Formula & Case & Theory & Remark & Shortest bond length Co-Co [Å] & Longest bond length Co-Co [Å] & Bond length Co-Pt (to the adsorbate) [Å] \\
\hline
bare Co(0001) & surface Co atom (bonded to 9 Co, and to Pt of the adsorbate; 0.1 Å below the adsorbate-free surface's top heavy atom) beside reacted Pt(MeCp)Me3 (split into C7H10Pt (on Co) and 2 × CH3 (on Co)), coverage 1.19 per nm² & r2SCAN+rVV10 & other products may be lower & 2.33 & 2.53 & 2.36 \\